At the r²SCAN level, orthorhombic LaNiPb3 [Cmmm] shows a cell volume per atom of 26.9 A^3/atom.

According to r²SCAN, MgGeO3 ilmenite has an interband spacing to the next-higher band at the electron band edge of 3.02 eV, a smallest separation ΔE_min to the next band for near-edge hole states of 0.01 eV, a m_h* along the lightest direction of 2.95 m₀, an effective hole mass m_h* along the direction of largest mass of 4.87 m₀, a magnitude of the exchange splitting of the valence band edge of 0.00 eV and a separation ΔE between the top valence band and the next lower band at the hole band edge of 0.12 eV.

According to r²SCAN+DMFT on the frontier bands at 600 K, paramagnetic, triclinic AgWO4 [P-1] (bands: r2scan, kelvin: 600) has a single-axis long-lived local moment of the paramagnetic phase with the frontier bands treated in DMFT of 1 Bohr magnetons.

According to r²SCAN, a (0001) slab of rhombohedral Zr3TlC2S2 [R-3m] has a workfunction of 3.03 eV.

At the r²SCAN level, a (10-10) slab of hexagonal Ta2Ga2C [P63/mmc] shows a workfunction of 4.13 eV.

At the HSE level, monoclinic Na2BiSbO6 [P21/c] shows a calculated band-gap energy of 1.99 eV.

According to r²SCAN, trigonal CsZr6Se8 [P-3] has a net magnetization of 0.00 Bohr magnetons per atom.

At the the study of a defect (r²SCAN, against HSE06's band edges) level, a P substitutional on Te (P_Te) in tetragonal ZnBeTe2 [I-42d] shows a ΔE_f of the defect at midgap under optimal growth conditions for its formation of 0.01 eV.

At the r²SCAN level, a (001) slab of tetragonal MgZrN2 [I41/amd] shows a surface energy per unit area of 1.30 J/m2.

According to r²SCAN+U, tetragonal Tl2VF4 [I4/mmm] has a cell volume per atom of 17.1 A^3/atom.

According to r²SCAN, NaLi2NbSi4O12 [P2/c] has a G-modulus of 52 GPa and a Young modulus of 128 GPa.

According to the study of doping limits (r²SCAN+rVV10, against HSE06's band edges), 3R-MoTe2 [R3m] has a p-type Fermi-level pinning energy above the valence-band maximum of -0.87 eV and an n-type pinning energy below the CBM of -0.66 eV.

At the r²SCAN+rVV10 level, tetragonal NaTl8YTe6 [I4/m] shows a bulk modulus K of 31 GPa.

At the r²SCAN level, MgB2C2 [Cmce] shows a calculated direct band gap of 1.47 eV.

According to G0W0@r²SCAN, tetragonal Cs3TaP8 [I4/mcm] has a calculated E_g^QP (G₀W₀) of 2.42 eV.

According to r²SCAN+rVV10, NaLiZnGa2Te5 [P212121] has a net magnetization of 0.00 Bohr magnetons per atom.

At the r²SCAN+rVV10 level, orthorhombic Pb2MgSe3 [Pnma] shows an enthalpy of formation of -0.84 eV atom⁻¹.

According to DD-r²SCANH with spin-orbit coupling, monoclinic CaYGaGeO6 [Pc] has a calculated band-gap energy of 6.38 eV.

At the r²SCAN level, cubic TiV2O7 [Pa-3] shows a G-modulus of 39 GPa and a Young modulus of 98 GPa.

At the r²SCAN level, triclinic Ir5Si4 [P-1] shows an enthalpy of formation of -0.56 eV atom⁻¹.

At the r²SCAN level, TiV2Au2C2 [R-3m] shows a bulk modulus K of 186 GPa.

According to r²SCAN, Sr2Sc2O5 [C2/m] has a calculated density of 4.32 g/cm³, an E_hull (compound itself excluded from the hull) of 92 meV per atom and a cohesive energy E_c of 6.27 eV atom⁻¹.

At the Slack's formula on r²SCAN's elastic constants level, orthorhombic Ba2WO5 [Pnma] shows a κ_lat at 300 K from Slack's equation of 2.6 W/(m K).

According to r²SCAN, tetragonal KNaCa2Re2O10 [P4/nmm] has an enthalpy of formation of -2.32 eV atom⁻¹.